DFT results

## MgAg4Al2 [R-3m]
PBEsol results
cell volume per atom: 17.3 Å³/atom

## Mn4CoCu7Al4 [P-43m]
MACE-MPA-0 (machine-learned potential) results
cell volume per atom: 12.9 Å³/atom

## tetragonal Co₈Al [I4/mmm]
r²SCAN results
cell volume per atom: 11.1 Å³/atom

## cubic La₆C₂BiSb [Fm3̄m]
SOGGA results
cell volume per atom: 26.7 Å³/atom